Calculated properties

[r²SCAN] AgZn2AlTe4 [I-42m]: effective mass of electrons = 0.13 mₑ
[r²SCAN] Fr2Cs6Te3Se [Fmm2, #42]: effective mass of electrons = 0.32 mₑ
[DFT-LDA] Cs3SbS3 [R3m]: effective mass of electrons = 0.70 mₑ
[GGA-PBEsol] CaSc2Se4 [I422, #97]: effective mass of electrons = 1.00 mₑ
[HSEsol+SOC] SnSiGe4N8 [Pm]: effective mass of electrons = 0.29 mₑ
[r2SCAN+D3(BJ)-ATM] Rb3Tl2InO6 [C2/m, #12]: effective mass of electrons = 0.31 mₑ
[r2SCAN+rVV10] Zn6SeTe5 [Pmm2, #25]: effective mass of electrons = 0.12 mₑ
[GGA-PBEsol] La3YO8 [Cm]: effective mass of electrons = 0.72 mₑ
[r²SCAN] Li2Cd2PAs [R3m, #160]: effective mass of electrons = 0.07 mₑ
[optB86b-vdW] SrMg2Se3 [Immm, #71]: effective mass of electrons = 0.16 mₑ
[TASK] ZrIrP [F-43m, #216]: effective mass of electrons = 0.21 mₑ
[HSE] AgCuHgSnSe4 [I-4, #82] (remark: doubtful: the gap is so narrow that the bands may be inverted): effective mass of electrons = 0.03 mₑ